Within LAK on r²SCAN geometries, an O atom (bonded to 2 In and 2 Zn; 3.71 Å from the defect) at interstitial H (charge -1; as a hydroxyl; nearest metals Zn at 2.7 Å, In at 2.8 Å, Ga at 2.8 Å, In at 3.0 Å and Zn at 3.1 Å) in amorphous InGaZnO4 with a low mass density of 5.24 g cm⁻³ (remark: such values missed their lab check; a learned potential made the glass; metals trap two of the electrons, and in HSE06 such forms are almost never as stable as charge +1; includes a lasting rearrangement of the glass) is found to have a ¹⁷O QCC (C_Q) of 2.05 MHz.